Calculated properties

DFT-PBEsol predicts that CBTSe (Ama2) has a net spin moment of 0.00 Bohr magnetons per atom.

r2SCAN+rVV10 predicts that Ge1 S8 Sb4 (F-43m) has a net spin moment of 0.00 Bohr magnetons per atom.

the study of a defect in DD-RSH-CAM (with r2SCAN+rVV10's lattice and size correction) gives a V<sub>P</sub> center in indium phosphide a defect acceptor ionization energy E<sub>A</sub> − E<sub>V</sub> from DD-RSH-CAM of 1.14 eV, a DD-RSH-CAM depth of the deepest anion vacancy defect level, measured from the nearer of the VBM and CBM of 0.31 eV and a DD-RSH-CAM donor ionization energy of 0.31 eV.

r2SCANh predicts that ordered Sr<sub>0.875</sub>Ca<sub>0.125</sub>Ta<sub>2</sub>O<sub>6</sub> (Cm) has a theoretical E<sub>g</sub>^SOC of 4.74 eV, a calculated density of 7.65 g/cc and a formation energy with respect to competing phases of 2 meV per atom.

the study of adsorption in HSE06+D4 (starting from r2SCAN's structures) gives the (111) surface of TaWB2 (Amm2) an energy change on oxygen adsorption using the HSE06 hybrid functional with Grimme's D4 dispersion of -1.10 eV.

DFT-r2SCAN predicts that Hf3 Sb3 Ti2 (P6<sub>3</sub>/mcm) has a volume per atom of 20.2 Å3/atom.

RPBE gives the (0001) facet of B2 Fe7 Sc3 (R-3m) an adsorption energy of atomic nitrogen at the GGA-RPBE level of -1.36 eV.

r2SCANh predicts that Ga24 In7 Mn1 N32 (P-43m) has a volume per atom of 12.2 Å3/atom.

DFT-HSE06 predicts that FeC3O3S (P-1) has a theoretical band-gap energy of 3.64 eV.

DFT-r2SCAN gives Hf1 Sb2 Sr1 (R-3m) a net spin moment of 0.00 Bohr magnetons per atom.

DFT-r2SCAN predicts that As1 Cr1 Fe1 O3 Sr2 (P4/nmm) has a calculated density of 5.52 g/cc, a formation energy with respect to competing phases of -32 meV per atom and an energy of cohesion of 5.03 eV/atom.

r2SCAN+rVV10 gives the (101) surface of AgZnInTe3 (C2221) a surface energy of 0.40 J m⁻².